| formula | symmetry | system | method | maximum first-shell Mn–neighbour separation r_max [angstrom] | (001) out-of-plane strain [%] |
|---|---|---|---|---|---|
| NiPtFeMn | #25 | -1.5% (001) biaxial strain | DFT (PBE) | 2.864 | 1.467 |
| AlMn2O4 | #74 | +0.5% (001) biaxial strain | DFT (PBE) | 2.171 | -0.441 |